crystal; space group; method; remark; heat of formation [eV atom⁻¹]
CoFe7; Pmmm, orthorhombic; vdW-DF-C09; doubtful: it includes the strain energy of another functional's geometry; 0.05
PdNaSi2; Cmcm, orthorhombic; PET-OMat-S (machine-learned potential); -; -0.23
Hf2SnBaO6; P4/mmm, tetragonal; MS2; doubtful: it includes the strain energy of another functional's geometry; -3.04
AlGaYN3; Cm, monoclinic; PET-OMAD-S (machine-learned potential); -; -1.22
ZnAg2GeH8; P3m1, trigonal; PBE; -; 0.40
HfSc2BaO6; P4/mmm, tetragonal; PW91; doubtful: it includes the strain energy of another functional's geometry; -2.90
ordered Ta3Ge0.5Si0.5; Pm-3, cubic; r²SCAN; -; -0.24
Mo2TiN3; P6_3/mmc, hexagonal; r²SCAN; -; -0.91
Ga6P2As3Sb; Cm, monoclinic; PBEsol; -; -0.28
Cd8S4Te3Se; P3m1; PET-OMat-S (machine-learned potential); -; -0.54
Hg5STe4; R3m; LAK; doubtful: it includes the strain energy of another functional's geometry; 0.00
ordered WS0.25Te1.75; Cm, monoclinic; PET-OMat-S (machine-learned potential); doubtful: it includes the strain energy of another functional's geometry; -0.15
ordered Hf0.5Ti0.5TaSi2; Pmm2, orthorhombic; PBE; -; -0.34
GaBiSe2Te; R3m, rhombohedral; PET-MAD-S 1.6+D3(BJ) (machine-learned potential); -; -0.37
Eu4TlAl; F-43m; PBE+U; -; -0.20
Y3ScO6; R-3; r²SCAN; -; -3.93
ZnBe3Se4; P3m1, trigonal; revTPSS; doubtful: it includes the strain energy of another functional's geometry; -0.74
PdPbS2; Imma, orthorhombic; SevenNet-0 (machine-learned potential); doubtful: it relaxed to a cell whose proportions differ from the given one's by over 8%; -0.40
FeRuTi2O6; R3, rhombohedral; AM05; -; -2.11
Nb2TaTiN4; P3m1, trigonal; r²SCAN; -; -1.44
Nb2TaNa3O9; Cm, monoclinic; PBEsol; -; -2.63
PbCdS2; P-6m2; LDA; doubtful: it includes the strain energy of another functional's geometry; -0.34
Cd6SeTe5; P2/m, monoclinic; PET-OMAD-S (machine-learned potential); -; -0.29
Ag4PbP10; R3m; PBEsol; -; -0.04